Calculated properties

crystal & space group & method & interband part of Im ε(ω) at a photon energy of 0.5 eV & interband part of Im ε(ω) at a photon energy of 0.75 eV & interband part of Im ε(ω) at a photon energy of 1 eV & interband part of Im ε(ω) at a photon energy of 1.25 eV & interband part of Im ε(ω) at a photon energy of 1.5 eV & interband part of Im ε(ω) at a photon energy of 2 eV \\
\hline
TiGaAl4 & Cmc21 & r²SCAN & 103 & 78 & 76 & 51 & 40 & 33 \\